{"formula": "Cd2TeSe", "sg": "P-4m2, No. 115", "xc": "r2SCAN", "mean lattice thermal conductivity at 300 K [W/(m K)]": 4.799, "lattice thermal conductivity across the c axis at 300 K [W/(m K)]": 4.868, "lattice thermal conductivity along the c axis at 300 K [W/(m K)]": 4.662, "mean lattice thermal conductivity at 300 K with a single isotope of each element [W/(m K)]": 4.867}
{"formula": "MgRh2NiC", "sg": "P4/mmm", "case": "-2.4% biaxial strain in the (110) plane, other dimensions held", "xc": "PBEsol", "remark": "without LO-TO splitting", "top optical phonon [cm-1]": 663}
{"formula": "Mo2Ti2C3", "sg": "C2/m, No. 12", "case": "+1.5% biaxial strain in the (001) plane", "xc": "r2SCAN", "volume [Å³/atom]": 11.6}
{"formula": "AlPd3", "sg": "Pm-3m", "xc": "r²SCAN+D3(BJ)", "volume [Å³/atom]": 14.3}
{"formula": "In4AuCuSc6", "sg": "I4/mmm, No. 139", "case": "+3% biaxial strain in the (001) plane", "xc": "vdW-DF3-opt2", "density of states within about 0.4 eV of the Fermi level [states/eV per atom]": 0.835}
{"formula": "IrAsTe", "sg": "P213, No. 198", "xc": "PET-MAD-S 1.6 (machine-learned potential)", "volume [Å³/atom]": 20.0}
{"formula": "CaAg2SiSSe3", "sg": "Cm, No. 8", "xc": "r2SCAN", "remark": "without LO-TO splitting", "top optical phonon [cm-1]": 486}
{"formula": "Sc2CrN3", "sg": "C2/m", "xc": "PBEsol", "net moment [μB/atom]": 0.00}
{"formula": "InMg3Ni2Rh2", "sg": "Fmmm, No. 69", "xc": "HSE06", "lowest optical phonon at the zone centre (negative if imaginary) [cm⁻¹]": 85.23}
{"formula": "Cu2BaAs2", "sg": "P4/mmm, No. 123", "xc": "PBEsol", "density of states within about 0.2 eV of the Fermi level [states/eV per atom]": 0.390, "Drude plasma energy (mean over directions) [eV]": 4.678, "Drude plasma energy (in the basal plane) [eV]": 4.752, "Drude plasma energy (along c) [eV]": 4.527, "resistivity times mean free path, ρλ (mean over directions) [10⁻¹⁶ Ω m²]": 15.51, "resistivity times mean free path, ρλ (in the basal plane) [10⁻¹⁶ Ω m²]": 14.96}
{"formula": "Pt2SrBaGe6", "sg": "Amm2, No. 38", "xc": "PET-MAD-S 1.6 (machine-learned potential)", "lowest optical phonon at the zone centre (negative if imaginary) [cm⁻¹]": 66.08}
{"formula": "V5Mo2", "sg": "I4/mmm", "case": "at 10 GPa", "xc": "vdW-DF3-opt1", "density of states within about 0.2 eV of the Fermi level [states/eV per atom]": 1.098}
{"formula": "Zn2K2PAs", "sg": "P-6m2, No. 187", "xc": "r2SCAN", "lattice thermal conductivity along the c axis at 300 K [W/(m K)]": 1.208}
{"formula": "WZrGe", "sg": "P-62m, No. 189", "xc": "PET-OMAD-S (machine-learned potential)", "elastic constant C44 [GPa]": 108.6, "Poisson's ratio (Hill average)": 0.290, "longitudinal speed of sound in a polycrystal [km/s]": 5.142, "transverse speed of sound in a polycrystal [km/s]": 2.796, "elastic Debye temperature [K]": 360.9}
{"formula": "MoSeTe", "sg": "R3m", "case": "-1.5% biaxial strain in the (0001) plane", "xc": "HSE12", "calculated smallest direct gap [eV]": 2.072}
{"formula": "Sr3Se2Te", "sg": "P-3m1, No. 164", "xc": "r2SCAN", "volume [Å³/atom]": 33.1}
{"formula": "TlCu4Ca", "sg": "F-43m, No. 216", "xc": "r2SCAN", "volume [Å³/atom]": 15.7}
{"formula": "SnSr2S3", "sg": "C2/c, No. 15", "xc": "r2SCAN", "lattice constant a [Å]": 13.40, "lattice constant b [Å]": 6.033, "lattice constant c [Å]": 8.462, "density [g/cm³]": 3.992, "mean distance to the nearest neighbour [Å]": 2.864, "β of the conventional cell [°]": 108.4}
{"formula": "InB4N5", "sg": "Imm2, No. 44", "xc": "HSE06", "calculated band gap [eV]": 3.12}
{"formula": "MoVN2", "sg": "Amm2, No. 38", "xc": "PET-OMat-S (machine-learned potential)", "lowest optical phonon at the zone centre (negative if imaginary) [cm⁻¹]": 210.4}
{"formula": "As4Te3SeCl4", "sg": "P1, No. 1", "xc": "rVV10", "density [g/cm³]": 4.559, "mean distance to the nearest neighbour [Å]": 2.729, "lattice constant a [Å]": 7.189, "lattice constant b [Å]": 7.500, "lattice constant c [Å]": 7.814, "mean distance from Se to its 3 nearest neighbours [Å]": 2.626}
{"formula": "Ag2NaRbSe2Te4", "sg": "C2, No. 5", "xc": "vdW-DF3-opt2", "remark": "doubtful: it includes the strain energy of another functional's geometry", "energy of formation [eV/atom]": -0.29}
{"formula": "BaAgZn2Ga", "sg": "Imm2", "case": "at 4 GPa", "xc": "WC", "density of states within about 0.2 eV of the Fermi level [states/eV per atom]": 0.490}
{"formula": "In2Mg3Ca3", "sg": "P-62m, No. 189", "xc": "r2SCAN", "volume [Å³/atom]": 29.4}
{"formula": "Ti4In3", "sg": "P6/mmm", "xc": "r2SCAN", "phonon-limited resistivity at 300 K [μΩ cm]": 25.6}
{"formula": "Li2RbSbBr6", "sg": "R-3, No. 148", "case": "-0.8% biaxial strain in the (0001) plane", "xc": "PBEsol", "volume [Å³/atom]": 33.1}
{"formula": "IrAuO2", "sg": "P63/mmc, No. 194", "xc": "PBEsol", "remark": "doubtful", "static permittivity": 14.5}
{"formula": "BiScBa2O6", "sg": "Fm-3m, No. 225", "xc": "r2SCAN", "lattice constant a [Å]": 8.383, "density [g/cm³]": 7.042, "mean distance to the nearest neighbour [Å]": 2.269}
{"formula": "Ga2B2AsPSb2", "sg": "C2, No. 5", "xc": "revTPSS", "remark": "doubtful: it includes the strain energy of another functional's geometry", "energy of formation [eV/atom]": 0.09}
{"formula": "CoRuSc2", "sg": "P4/mmm, No. 123", "xc": "PET-OMAD-S (machine-learned potential)", "remark": "without LO-TO splitting", "top optical phonon [cm-1]": 310}
{"formula": "Al2Ag2Se3Te", "sg": "C2, No. 5", "xc": "SCAN", "hole mass (harmonic mean over directions) [m_e]": 0.406}
{"formula": "SnZrSe3Te", "sg": "P3m1, No. 156", "xc": "rVV10", "volume [Å³/atom]": 28.3}